formula	system	theory	remark	result
an adlayer of N(CH3)2 on Si-terminated Mo5Si3(110)	1.01 nm² cell	rev-vdW-DF2	not checked against measurements; the surface itself rearranges; a forced packing, past saturation	average formation energy per adsorbate at a coverage of 8.0 nm⁻², relative to gas-phase CH$_{4}$, NH$_{3}$ and H$_{2}$ 2.89 eV
Si-terminated C49-TiSi$_{2}$(021) (lattice parameters a < c < b) covered with atomic carbon	periodic surface cell of 1.36 square nanometres	r2SCAN+rVV10//rev-vdW-DF2	not checked against measurements; the surface itself rearranges	adsorbate formation energy averaged over the layer, 9.6 nm⁻², with chemical potentials set by CH$_{4}$(g) and H$_{2}$(g) 2.08 eV; adsorbate formation energy averaged over the layer, 11.1 nm⁻², with chemical potentials set by CH$_{4}$(g) and H$_{2}$(g) 2.15 eV
CH$_{3}$C overlayer on Co(0001)	periodic surface cell of 0.85 square nanometres	rev-vdW-DF2	not checked against measurements; a forced packing, past saturation	adsorbate formation energy averaged over the layer, 11.8 nm⁻², with chemical potentials set by CH$_{4}$(g) and H$_{2}$(g) 2.04 eV; adsorbate formation energy averaged over the layer, 12.9 nm⁻², with chemical potentials set by CH$_{4}$(g) and H$_{2}$(g) 2.56 eV
CHC adlayer on Al-terminated Al$_{3}$Ta(110)	periodic surface cell of 1.4 square nanometres	RPBE//rev-vdW-DF2	not checked against measurements; the surface itself rearranges	adsorbate formation energy averaged over the layer, 2.9 nm⁻², with chemical potentials set by CH$_{4}$(g) and H$_{2}$(g) 3.78 eV; adsorbate formation energy averaged over the layer, 4.3 nm⁻², with chemical potentials set by CH$_{4}$(g) and H$_{2}$(g) 3.77 eV; adsorbate formation energy averaged over the layer, 7.2 nm⁻², with chemical potentials set by CH$_{4}$(g) and H$_{2}$(g) 3.90 eV
Si-terminated ZrSi$_{2}$(021) surface with an adsorbed OH layer (lattice constants c < a < b)	periodic surface cell of 0.92 square nanometres	RPBE//rev-vdW-DF2	not checked against measurements; the surface itself rearranges; at best metastable in rev-vdW-DF2; lies above a mixture of thinner and denser layers in rev-vdW-DF2; may be far too high, as forms that rebuild the surface were set aside	adsorbate formation energy averaged over the layer, 16.4 nm⁻², with chemical potentials set by H$_{2}$O(g) and H$_{2}$(g) -0.55 eV
(111) facet of CoSi$_{2}$, Si-terminated, with adsorbed Si atoms	periodic surface cell of 1.12 square nanometres	optB88-vdW//rev-vdW-DF2	not checked against measurements	adsorbate formation energy averaged over the layer, 0.9 nm⁻², with chemical potentials set by SiH$_{4}$(g) and H$_{2}$(g) -0.08 eV; adsorbate formation energy averaged over the layer, 16.1 nm⁻², with chemical potentials set by SiH$_{4}$(g) and H$_{2}$(g) -0.21 eV; adsorbate formation energy averaged over the layer, 21.5 nm⁻², with chemical potentials set by SiH$_{4}$(g) and H$_{2}$(g) 0.33 eV
H/RhSi(011) with Si termination (MnP-type, b < a < c setting)	periodic surface cell of 1.58 square nanometres	RPBE//rev-vdW-DF2	not checked against measurements; at best metastable in rev-vdW-DF2	average formation energy per adsorbate at a coverage of 20.2 nm⁻², relative to gas-phase H$_{2}$ 0.03 eV
an adlayer of CH on Ni/Si-terminated NiSi(111)	1.16 nm² cell	rev-vdW-DF2	not checked against measurements; the surface itself rearranges	adsorbate formation energy averaged over the layer, 6.9 nm⁻², with chemical potentials set by CH$_{4}$(g) and H$_{2}$(g) 1.22 eV; adsorbate formation energy averaged over the layer, 10.4 nm⁻², with chemical potentials set by CH$_{4}$(g) and H$_{2}$(g) 1.33 eV; adsorbate formation energy averaged over the layer, 11.2 nm⁻², with chemical potentials set by CH$_{4}$(g) and H$_{2}$(g) 1.42 eV; adsorbate formation energy averaged over the layer, 12.1 nm⁻², with chemical potentials set by CH$_{4}$(g) and H$_{2}$(g) 1.56 eV
an adlayer of CH on Si-terminated tetragonal WSi2(112)	1.24 nm² cell	rev-vdW-DF2	not checked against measurements; the surface itself rearranges	adsorbate formation energy averaged over the layer, 4.8 nm⁻², with chemical potentials set by CH$_{4}$(g) and H$_{2}$(g) 0.95 eV; adsorbate formation energy averaged over the layer, 6.4 nm⁻², with chemical potentials set by CH$_{4}$(g) and H$_{2}$(g) 1.03 eV; adsorbate formation energy averaged over the layer, 8.0 nm⁻², with chemical potentials set by CH$_{4}$(g) and H$_{2}$(g) 1.11 eV; adsorbate formation energy averaged over the layer, 8.8 nm⁻², with chemical potentials set by CH$_{4}$(g) and H$_{2}$(g) 1.15 eV; adsorbate formation energy averaged over the layer, 11.3 nm⁻², with chemical potentials set by CH$_{4}$(g) and H$_{2}$(g) 1.51 eV
P adlayer on the Mo(110) surface	periodic surface cell of 1.12 square nanometres	r2SCAN+rVV10//rev-vdW-DF2	at best metastable in rev-vdW-DF2; a forced packing, past saturation	adsorbate formation energy averaged over the layer, 17.8 nm⁻², with chemical potentials set by PH$_{3}$(g) and H$_{2}$(g) -0.91 eV
an adlayer of atomic N on Ru/Si-terminated CsCl-type RuSi(110)	0.97 nm² cell	RPBE//rev-vdW-DF2	not checked against measurements; lies above a mixture of thinner and denser layers in rev-vdW-DF2	average formation energy per adsorbate at a coverage of 4.1 nm⁻², relative to gas-phase N$_{2}$ 0.46 eV
an adlayer of Cp on Al/Ni-terminated NiAl(110)	1.64 nm² cell	r2SCAN+rVV10//rev-vdW-DF2	not checked against measurements	adsorbate formation energy averaged over the layer, 5.5 nm⁻², with chemical potentials set by CH$_{4}$(g) and H$_{2}$(g) 7.09 eV